Computed values

compound	space group	case	functional	remark	result
amorphous In-Ga mixed oxide with a molar In-to-Ga ratio of 1:2	-	O atom (neighbours Ga at 1.79 Å (which has 4 O), Ga at 1.97 Å (5 O), In at 2.11 Å (6 O)), defect-free, quenched sample 7	HSE06 ΔSCF on r²SCAN geometries	not checked against measurements; a learned potential made the glass	O 1s BE shift vs. mean O BE of the defect-free film -0.70 eV
clean β-Si₃N₄(0001) slab	-	Ge atom (in GeH3; bonded to 3 H, and to N of the surface) of reacted GeH4 (split into GeH3 (on N and Si) and H (on Si)), coverage 0.67 per nm²	r²SCAN ΔSCF on r²SCAN+rVV10 geometries	its lab check passed, but had no case like this; the surface is metastable, as it has a lower form; a 3p hole stands in for the 3d one; other products may be lower	Ge 3d5/2 core ionization energy (relative to the vacuum level of the surface with no adsorbate, calibrated using one experimental peak) 37.27 eV
rutile tin dioxide	-	complex of substitutional Ga on the Sn site and substitutional N on the O site, charge +4, C1 symmetry, local vibrational mode: the 3rd highest of 4 found about its light atoms	r²SCAN	may lie within the host's longitudinal optical band	modal KE fraction (O neighbour, 1.26 Å from defect N) 0.42; modal KE fraction (O neighbour, 1.27 Å from defect N) 0.42; kinetic energy distribution (KED) fraction for the N atom in the defect 0.15
inward diffusion of Si at the Al/Ru-terminated RuAl(110) surface	-	1.3 Si atoms/nm², from its most stable site on the surface to that 2.15 to 4.3 Å deep	BEEF-vdW + harmonic transition-state theory on rescaled rev-vdW-DF2 geometries and vibrations	not checked against measurements; the saddle leads to a state with a displaced host atom	log₁₀ rate constant (s⁻¹) at 200 °C -38.3; log₁₀ rate constant (s⁻¹) at 300 °C -29.4; log₁₀ rate constant (s⁻¹) at 400 °C -23.2
ordered Hf₀.₅Zr₀.₅O₂	Pc	substitutional N on the O site, on the O site with 1 Hf + 2 Zr neighbours at a mean 2.11 Å, net spin 0 μB at charge +3 and 1 μB at charge +2, in a metastable form at charge +2	HISS	it has rearranged away from the named sites; this method missed its lab check	trap level Et − Ev (3+/2+) 2.21 eV; trap depth Ec − Et (3+/2+) 4.29 eV
aqueous complex formation ([Cu(H₂O)₆]^2+ + C₁₀H₈N₂ = [Cu(C₁₀H₈N₂)(H₂O)₄]^2+ + 2 H₂O)	-	ligand, in any protonation state: 2,2′-bipyridine	PBE0-D3(BJ)/SMD//B3LYP-D4 with no outer waters	the same calculation in ωB97M-V/SMD missed its lab check; the method's mean absolute error on like measurements is 10.0 log units	log K for binding at 25 °C 17.6
rhombohedral barium titanate	-	interstitial Fe	r²SCAN with HSE06 band edges	a lower state may be missing; less sure for a partly filled d or f shell; the host's gap is unsure	trap level Et − Ev (4+/3+) 0.93 eV; trap depth Ec − Et (4+/3+) 3.03 eV; trap level Et − Ev (3+/2+) 2.71 eV; trap depth Ec − Et (3+/2+) 1.25 eV; trap level Et − Ev (2+/+) 3.15 eV; trap depth Ec − Et (2+/+) 0.81 eV
amorphous In-Ga mixed oxide with a molar In-to-Ga ratio of 2:1	-	O atom (bonded to 2 In and 2 Ga; 3.77 Å from the defect) at an O vacancy (charge 0; the missing O was bonded to 1 In and 2 Ga; nearest metals In at 1.5 Å, Ga at 1.9 Å, In at 3.2 Å, Ga at 3.2 Å and Ga at 3.4 Å)	r²SCAN	such values missed their lab check; a learned potential made the glass; includes a lasting rearrangement of the glass	C_Q(¹⁷O) -0.96 MHz; quadrupole asymmetry parameter η 0.76
transition state of the gas-phase protolysis MoO2I2 + (CH3)3CNH2 → MoO2((CH3)3CNH)I + HI	-	singlet path	ωB97X-D3(BJ)	-	length of the breaking Mo–I bond 4.14 Å; Mayer bond index of the breaking Mo···I bond 0.08; length of the breaking H–N bond 1.34 Å; Mayer bond index of the breaking H···N bond 0.31; r(Mo–N) for the bond being formed 2.01 Å; Mayer bond order of the incipient Mo···N bond 0.79
(0001) surface of InN, hydrogen-terminated away from the reaction site	-	reaction SiH2(g) + NH2* → NH(SiH3)* (insertion in a surface bond) at a surface In atom, H on three top atoms in four, a neighbouring In bears H, 1.30 nm² cell	HSE06-D3(BJ)//r²SCAN+rVV10	not checked against measurements; a structure isn't fully relaxed; the surface rearranged as it relaxed	adsorption energy prior to reaction, negative for binding -3.95 eV; reaction energy relative to the separated reactants -3.08 eV
wet-chemical scission of the titanium silicate model compound TiF₃–OSi(OH)₃ at its Ti–O linkage by HF combined with H₃O⁺ in aqueous medium	-	3 further explicit waters, etchant at 1 mol/L, its parts already together, a path on which the metal first binds the new group	LC-ωPBE-D3(BJ)/SMD//B3LYP-D4	this method missed its lab check; the change with temperature is unreliable; the metal has fewer neighbors than in many solids, so may react far more easily than its film; the metal may hold too few waters; ωB97M-V's barriers on metals are below measured ones; forms with a further bridge, which can be much lower, were left out	log10(k_Eyring/s⁻¹) per bond at 80 °C with 1 mol/L pre-associated etchant 7.9
single Ag impurity in OSG (SiCOH) with a CH3/Si ratio of 1	-	charge +1, mean over cells' lowest sites	r²SCAN	this method missed its lab check; the glass is a bond-switching model	nearest-neighbour distance from Ag 2.26 Å